According to r²SCAN+rVV10, NaCuZr2S5 (C2/m) has a net spin moment of 0.00 μB per atom.
At the r2SCAN level, ζ-Mn2N (Pbcn) shows a net spin moment of 0.00 μB per atom.
According to r²SCAN+U, Cs2Mn2V2O9 (R-3m) has a net spin moment of 0.00 μB per atom.
According to r2SCAN, CdF$_8$HfNa$_2$ (I-4, tetragonal) has a net spin moment of 0.00 μB per atom.
At the r2SCAN level, NiReV$_2$ (Fm-3m, cubic) shows a net spin moment of 0.69 μB per atom.
According to r2SCAN, CrMnO$_4$Rb$_2$ (I-4, tetragonal) has a net spin moment of 0.38 μB per atom.
According to r²SCAN+rVV10, defect chalcopyrite CdIn$_2$Te$_4$ has a net spin moment of 0.00 μB per atom.
According to r2SCAN, F$_5$LaSr (I4$_1$md, tetragonal) has a net spin moment of 0.00 μB per atom.
At the r2SCAN level, CaMo$_2$Na$_4$S$_6$ (C2, monoclinic) shows a net spin moment of 0.00 μB per atom.
At the r2SCAN level, Be$_4$C$_3$Mo (R-3m, rhombohedral) shows a net spin moment of 0.00 μB per atom.
At the PBE level, BeLi$_6$Si$_2$ (P3m1, trigonal) shows a net spin moment of 0.00 μB per atom.
At the r2SCAN level, Bi$_2$MnSc (Pnnm, orthorhombic) shows a net spin moment of 1.02 μB per atom.
At the HSE06 level, BF$_4$Na (Pmn2$_1$, orthorhombic) shows a net spin moment of 0.00 μB per atom.
According to PBEsol, WFe4NiAl4 (P4/nmm) has a net spin moment of 0.00 μB per atom.
At the r²SCAN+U level, Cl$_3$KMn (Pnma, orthorhombic) shows a net spin moment of 0.00 μB per atom.
According to r2SCAN, CoPt$_2$Si (Fmmm, orthorhombic) has a net spin moment of 0.00 μB per atom.
At the r2SCAN level, TlPt2O4 (P-1) shows a net spin moment of 0.00 μB per atom.
At the HSE06 level, LiBe(CO3)F (P63) shows a net spin moment of 0.00 μB per atom.
At the r²SCAN0 level, BaClF (Pnma, orthorhombic) shows a net spin moment of 0.00 μB per atom.
According to r²SCAN+rVV10, HgSe$_2$W (P-6m2, hexagonal) has a net spin moment of 0.00 μB per atom.
According to r2SCAN, Zr2CuSb3 (P-4m2) has a net spin moment of 0.00 μB per atom.
According to r2SCAN, C$_2$FGd$_4$N (R-3m, rhombohedral) (remark: the magnetic order is undecided) has a net spin moment of 3.50 μB per atom.
At the PBE level, LuO$_3$Sm (Cmcm, orthorhombic) (remark: 4f moments left out) shows a net spin moment of 0.00 μB per atom.
At the HSE06 level, Ca$_2$HgSb$_2$ (Cmc2$_1$, orthorhombic) shows a net spin moment of 0.00 μB per atom.